rSCAN run on huntite-type LaFe3B4O12, ε_biax = +1.5% in the (0001) plane (remark: not the ground state) finished: magnetic moment per atom = 0.75 Bohr magnetons per atom
DFT (LDA) run on tetragonal HgZn2PSb [P4mm] (remark: doubtful: it relaxed to a cell whose proportions differ from the given one's by over 8%) finished: N(E) within ~0.2 eV of EF = 0.259 states/eV per atom
DFT (LDA) run on monoclinic BaTiO2S [Pm] finished: cell volume per atom = 17.1 Å^3/atom
HSE06@PBE run on trigonal ordered WS1.5Se0.5 [P3m1] finished: calculated Eg (direct) = 1.812 eV
PET-OMat-S (machine-learned potential) run on CaNi2Si2 [I4/mmm] finished: cell volume per atom = 15.3 Å^3/atom
DFT (PBE) run on cubic Pb2ZrNbO6 [Fm-3m], strained +2.25% in shear between [110] and [001] finished: N(E) within ~0.2 eV of EF = 0.370 states/eV per atom, strain energy = 0.039 meV/atom, shearing stress = 0.447 GPa
vdW-DF-cx run on tetragonal LiZnNbO4 [P4_122] finished: me* = 0.92 m_0
DFT (r2SCAN) run on monoclinic ordered TiSi0.75Ge0.25 [P2/m], (001) biaxial strain, ε∥ = +2.4%, ε⊥ = 0 finished: N(E) within ~0.2 eV of EF = 0.510 states/eV per atom
DFT (PBEsol) run on monoclinic LaY2LuO6 [Pm] finished: shortest center-to-vertex distance in the La coordination polyhedron = 2.295 angstrom, distance from lanthanum to the furthest atom in its first coordination sphere = 2.744 angstrom
PW91 run on Cd4SeTe3 [Cm], +2.4% biaxial strain in the (100) plane, other dimensions held finished: hole conductivity effective mass (directional harmonic mean) = 0.117 m_0, strain energy = 10.65 meV/atom, average of the two in-plane principal stresses (tension taken as positive) = 1.914 GPa
RPBE run on monoclinic Ga3ScO6 [Cm], fixed Ga3AlO6 cell finished: calculated Eg (direct) = 2.882 eV
DFT (PBEsol) run on rhombohedral WNb2Mo3Co7 [R3m], ε_biax = +0.75% in the (11-20) plane finished: lattice parameter c = 25.55 angstrom, mass density = 10.75 g cm⁻³, mean NN distance = 2.474 angstrom, shortest center-to-vertex distance in the Co coordination polyhedron = 2.341 angstrom, distance from cobalt to the furthest atom in its first coordination sphere = 2.855 angstrom, strain perpendicular to the (11-20) plane = -0.535 %